Calculated properties

Calculations on O in an interstitial site at the interface of a CoSi2(001) film with a Si0.5Ge0.5(001) substrate (0.81×10¹⁴ cm⁻²) with r²SCAN (remark: an idealized interface; this method failed its lab check) yield a change in electron barrier height upon doping of 0.03 eV.
Calculations on amorphous Ti0.9Zr0.1O2 on GaN with dielectric-dependent PBE0 (remark: a learned potential made the glass) yield a calculated gate dielectric bandgap of 4.836 eV.
With r2SCAN+rVV10, we obtain for Pnma LaLuO3(100) on Fm-3m Pd(100) (remark: this method missed its lab check) a static relative permittivity of the film normal to the interface of 25.5.
With r2SCAN+rVV10, we obtain for tetragonal yttrium disilicide (001)/lithium chloride (100) (remark: this method failed a lab check: work of separation) an ideal work of separation of 0.22 J/m2.
Calculations on the gallium antimonide (001)–titanium disilicide interface with r²SCAN yield an interfacial energy of 1.24 J/m2.
Calculations on a bilayer of ZrSeS with r2SCAN+rVV10 yield an out-of-plane interlayer stiffness of 59.2 GPa/nm, a shear stiffness Ks of 16.3 GPa/nm and a vertical gap between the layers' outermost atomic centres of 3.041 Å.
With r2SCAN+rVV10, we obtain for osmium diantimonide (110)/boron phosphate (100) an ideal work of separation of 0.18 J/m2, a closest atomic contact across the interface of 2.86 Å and an interface dipole of -0.01 eV.
With HSE, we obtain for indium arsenide (110)/copper aluminum ditelluride (110), lattice match 3 (remark: this method missed its lab check) a barrier height for holes going from InAs to CuAlTe2 of -0.01 eV and a barrier height for electrons going from CuAlTe2 to InAs of -1.83 eV.
With r2SCAN+rVV10, we obtain for TmTl(100)/Ba3In2O6(001) a closest atomic contact across the interface of 1.98 Å and an interface dipole of 0.97 eV.
With r2SCAN+rVV10, we obtain for strontium molybdate (001)/La4Ti3O12(10-14) an ideal work of separation of 0.99 J/m2, a closest atomic contact across the interface of 2.35 Å and an interface dipole of 0.79 eV.
Calculations on the Mo impurity in Ti at T = 550 K with r²SCAN yield a free energy change per solute atom on segregation from the bulk to grain boundaries of -0.405 eV, a segregation energy at the most favorable site of -0.762 eV and a lattice volume expansion per solute atom of -2.280 Å3.
Calculations on the silicon(001)–titanium disilicide interface, with Er segregated at the interface with r2SCAN with HSE06 band edges (remark: this method failed its lab check; 4f levels left out) yield a φBn of 0.40 eV and a φBp of 0.72 eV.
Calculations on lanthanum(111)/boron nitride (0001) (layered boron nitride type) with r2SCAN+rVV10 (remark: this method failed its lab check) yield an ideal work of separation of 0.31 J/m2, a work of adhesion (lesser of the work of separation and twice the metal surface energy) of 0.31 J/m2 and a contact angle of 129 deg.
With r2SCAN+rVV10, we obtain for yttrium chromite (100)/indium phosphide (110) an ideal work of separation of 0.77 J/m2, a closest atomic contact across the interface of 1.67 Å and an interface dipole of 0.00 eV.
Calculations on PtSe2 on WTe2 with HSE06 with r2SCAN's spin-orbit shift yield a calculated Eg(WTe2) of 1.139 eV and a calculated Eg(PtSe2) of 1.741 eV.
With r2SCAN+rVV10, we obtain for ruthenium aluminide (110)/gadolinium aluminate (100) (remark: this method failed a lab check: work of separation) an ideal work of separation of 1.70 J/m2.
Calculations on lead zirconate (001)/BaHfN2(001) with r2SCAN+rVV10 yield an ideal work of separation of 2.84 J/m2, a closest atomic contact across the interface of 2.21 Å and an interface dipole of 2.31 eV.
With r2SCAN+rVV10 with HSE06 band edges, we obtain for yttrium oxyfluoride (0001)/tellurium trioxide (0001) a barrier height for holes going from YOF to TeO3 of 2.22 eV and a barrier height for electrons going from TeO3 to YOF of 5.74 eV.
Calculations on the interface between amorphous Y0.8Zr0.2O1.6 and 4H-SiC with r²SCAN (remark: a learned potential made the glass) yield a ρ (insulator) of 5.006 g/cm^3 and an insulator ε∞ of 3.880.
With r2SCAN with HSE06 band edges, we obtain for a crystalline Zr3AlC4 gate on amorphous hafnium silicate, with 7 O/nm² at the interface (remark: a learned potential made the glass; doubtful) a φBp of 4.713 eV.
With r2SCAN+rVV10, we obtain for lead selenide (110)/zirconium silicate (100) an ideal work of separation of 0.90 J/m2, a closest atomic contact across the interface of 2.34 Å and an interface dipole of -0.56 eV.
With r²SCAN, we obtain for a ReTi gate on amorphous zirconia (remark: a learned potential made the glass; this method failed a lab check: effective work function on HfO₂) an eWF of 3.837 eV.
With r2SCAN+rVV10 with HSE06 band edges, we obtain for lanthanum scandate (100)/AlInP2(112) [zincblende (110)] a barrier height for holes going from LaScO3 to AlInP2 of -2.53 eV and a barrier height for electrons going from AlInP2 to LaScO3 of 1.12 eV.
Calculations on cesium(100)/gallium telluride (20-1) with r2SCAN+rVV10 yield a closest atomic contact across the interface of 3.50 Å and an interface dipole of -1.89 eV.